DFT results

With r2SCAN ΔSCF on r2SCAN+rVV10 geometries, we obtain for an O atom (in CHO2; bonded to C, and to La of the surface; accepting 3 H bonds from O) of reacted HCOOH (split into CHO2 (on La) and H (on O)) on hydroxylated (0001) surface of hexagonal La2O3 with 10.0 OH groups per nm² (θ = 0.83 nm⁻²) (remark: not checked against measurements; one of several forms of this termination; the surface is metastable, as it has a lower form; other products may be lower; a little less sure, as it converged slowly) an O 1s BE shift (reference: O attached to C in HCOOH vapor) of -3.71 eV and a final-state term of ΔBE(O 1s) vs. gas-phase HCOOH (reference O bonded to C) of -1.98 eV.
With HSE06 ΔSCF on r2SCAN geometries, we obtain for H at an interstitial site complexed with a N-on-O substitution (H(i)–N(O)) in rhombohedral LAO (space group R-3c, No. 167) (charge 0, atom: O with 2 Al at 1.91 Å and 4 La at 2.44 to 2.82 Å, 4.7 Å from the defect) (remark: such values missed their lab check) an O 1s core-level shift (CLS) referenced to the ideal bulk crystal of 0.09 eV.